Computed values

HISS predicts that La₂Fe₂SiGe₃ (Pm, no. 6) (remark: doubtful: it includes the strain energy of another functional's geometry) has an alloy formation enthalpy from the P21/m parent compounds LaFeSi₂ and LaFeGe₂ of -34.55 meV atom⁻¹.
r2SCAN meta-GGA predicts that Ni2AuAgPb4 (P2/m) has a length of lattice vector a of 5.416 Å, a b of 4.315 Å, a c of 7.442 Å, a ρ_calc of 11.95 g cm⁻³, a nearest-neighbor distance averaged over all atoms of 2.721 Å and a mean separation ⟨d⟩ between silver and its 8 closest neighbors of 2.876 Å.
r2SCAN+rVV10 gives Rb₂ThCl₂I₄ (C2/m, no. 12) a computed maximum gap around the Fermi energy of 3.674 eV and a computed energy of the lowest unoccupied state relative to the highest occupied state of 3.674 eV.
r2SCAN+D3(BJ) gives YNbN₂O (Pmc2₁, no. 26) a volume per atom of 12.9 Å3/atom.
HSE06 hybrid DFT predicts that Ta substituting for Hf in Hf₃AuCu₂Zn₃ (P31m, no. 157) (sublattice concentration 1/9) has a near-Fermi-level density of states (DOS, window half-width ≈ 0.4 eV) of 0.429 states/eV per atom.
HISS predicts that the (112̄0) facet of KMgSbCl₆ (P312, no. 149) (thickness t = 10.0 Å) has a computed energy band gap of 4.61 eV.
r2SCAN meta-GGA predicts that TiFe₂Co₅ (I4/mmm, no. 139) (remark: doubtful) has a length of lattice vector a of 3.993 Å, a c of 11.77 Å, a ρ_calc of 8.034 g cm⁻³, a nearest-neighbor distance averaged over all atoms of 2.449 Å and a smallest interatomic separation of 2.426 Å.
N12 gives Bi substituting for S in LaCu3S3 (R-3) (1 in 12) (remark: doubtful: it includes the strain energy of another functional's geometry) an energy of substitution of 3.02 eV.